{"formula": "TiCo2Al", "sg": "P4/mmm", "case": "neutral Al-on-Ti antisite, 32-atom cell, from the pure elements", "xc": "DFT (PBEsol)", "defect formation enthalpy ΔH_f [eV]": -0.53}
{"formula": "In4PAs2Sb", "sg": "Pmm2", "xc": "DFT (PBEsol)", "cell volume per atom [Å³/atom]": 29.0}
{"formula": "LiCuHgI4", "sg": "P222", "xc": "PBE+D3(BJ)", "m_h* (harmonic average over directions) [m₀]": 0.653, "shear modulus (VRH average) [GPa]": 7.24, "VRH Young's modulus [GPa]": 19.34, "highest Gamma-point phonon wavenumber of the calculated cell [cm-1]": 331.6, "mixing energy relative to Cu2HgI4 and Li2HgI4 in the P-42m structure [meV atom⁻¹]": 3.337, "Poisson's ratio (Voigt–Reuss–Hill average)": 0.336}
{"formula": "MnRh2O4", "sg": "I41/amd", "case": "Bi substituting for Mn, 1 in 4", "xc": "r2SCAN meta-GGA", "remark": "doubtful: the moment doesn't fit the electron count, so bands are partly filled on this k-mesh", "net spin magnetisation per cell [μB]": 5.043, "maximum site-projected spin moment [μB]": 4.401}
{"formula": "RuCoSi", "sg": "P-62m", "xc": "LAK", "remark": "doubtful: it includes the strain energy of another functional's geometry", "formation energy per atom [eV per atom]": -0.24}
{"formula": "TaWN2", "sg": "Imm2", "case": "neutral Ta vacancy, 32-atom cell, from the pure elements", "xc": "DFT (PBE)", "defect formation enthalpy ΔH_f [eV]": 0.29}
{"formula": "InGa4AlAs6", "sg": "P3m1", "case": "neutral Al-on-As antisite (site 3 of 6), 36-atom cell, from the pure elements", "xc": "PET-OMat-S (machine-learned potential)", "defect formation enthalpy ΔH_f [eV]": 2.23}
{"formula": "Ca2WMoO8", "sg": "C2", "xc": "DFT (PBE)", "cell parameter a [Å]": 7.485, "lattice parameter b [Å]": 11.53, "c-axis lattice parameter [Å]": 5.292}
{"formula": "face-centered cubic Pt (110)", "case": "9.8 Å film", "xc": "DFT (PBE)", "average DOS within approximately ±0.2 eV of the Fermi level [states/eV per atom]": 1.900}
{"formula": "W2MoN3 (10-10)", "sg": "P-62m", "case": "12.9 Å film", "xc": "PET-MAD-S 1.6 (machine-learned potential)", "specific surface energy [J/m^2]": 2.20}
{"formula": "ε-MoO3", "case": "2D slab, 1 layer", "xc": "DFT-LDA", "E_vac − E_CBM [eV]": 7.12, "measured": "MoO3 (Pnma): electron affinity 6.4 eV"}
{"formula": "elpasolite Cs2NaInCl6 (110)", "case": "11.1 Å film", "xc": "DFT (PBEsol)", "E_vac − E_CBM [eV]": 3.85}
{"formula": "Ta2W2GeSi7", "sg": "Cm", "case": "substitutional Al on the Ge site, 1 in 4", "xc": "r2SCAN meta-GGA", "substitutional energy [eV]": -0.14}
{"formula": "Zr3NbMo2N6", "sg": "Cm", "xc": "LAK", "remark": "doubtful: it includes the strain energy of another functional's geometry", "formation energy per atom [eV per atom]": -1.12}
{"formula": "Hf2TiZr3N4", "sg": "Cm", "xc": "LAK", "remark": "doubtful: it includes the strain energy of another functional's geometry", "mixing energy relative to Hf3Zr3N4 and Ti3Zr3N4 in the Cm structure [meV atom⁻¹]": -7.232}
{"formula": "Cd2Hg2SeTe3", "sg": "Cm", "xc": "PET-OMat-S+D3(BJ) (machine-learned potential)", "cell volume per atom [Å³/atom]": 33.5}
{"formula": "B2 LuIr", "sg": "Pm-3m", "case": "neutral Lu vacancy, 32-atom cell", "xc": "DFT (PBEsol)", "remark": "doubtful: the average over energy may be far from the value at the Fermi level itself, and can even change the other way", "average DOS within approximately ±0.4 eV of the Fermi level [states/eV per atom]": 0.345}
{"formula": "face-centered cubic Ni (001)", "case": "3.5 Å film", "xc": "DFT-LDA", "calculated band gap [eV]": 0.00, "measured": "bulk Ni (Fm-3m): band gap 0 eV (a metal, no gap)"}
{"formula": "BaSi2 (11-20)", "sg": "P6/mmm", "case": "8.2 Å film", "xc": "PBE+D3(BJ)", "remark": "doubtful", "average DOS within approximately ±0.2 eV of the Fermi level [states/eV per atom]": 0.391}
{"formula": "InGa4AlN6", "sg": "P3m1", "xc": "PET-OMat-S (machine-learned potential)", "B_0 [GPa]": 161}
{"formula": "niccolite (NiAs)", "case": "(10-10) face, 9.5 Å film", "xc": "DFT (PBE)", "nearest-neighbor distance averaged over all atoms [Å]": 2.397, "distance between the top and bottom atomic planes of the slab [Å]": 8.103, "closest atom–atom distance [Å]": 2.380}
{"formula": "MgHgSe2", "sg": "P-4m2", "xc": "GLLB-SC", "m_e* [m₀]": 0.13}
{"formula": "WMoSi4", "sg": "P2", "xc": "vdW-DF-C09", "calculated E_gap (HOMO-LUMO) [eV]": 0.000}
{"formula": "Ta4Nb4C5P3", "sg": "Cm", "xc": "PET-OMat-S (machine-learned potential)", "shear modulus (VRH average) [GPa]": 80.43, "VRH Young's modulus [GPa]": 213.8, "highest Gamma-point phonon wavenumber of the calculated cell [cm-1]": 532.8, "mixing energy relative to TaNbP2 and TaNbC2 in the Pmm2 structure [meV atom⁻¹]": 176.6}